First-principles data

Task: estimate the PBEsol on HSE06 geometries result for a Zn–vacancy defect pair (ZnAl–VN) in wurtzite AlN [P63mc] (charge +1, spin 1/2, about Cs symmetry, nucleus: N with 4 Al at 1.84 to 1.92 Å, 1.84 Å from the atom with the most spin, mean of 2 alike).
Answer: ¹⁴N isotropic hyperfine coupling constant 4.49 MHz, axial part b of the ¹⁴N hyperfine interaction (A∥ = a_iso + 2b) 1.20 MHz, ¹⁴N NQCC 0.37 MHz and atomic spin population (Voronoi partitioning) 0.025 electrons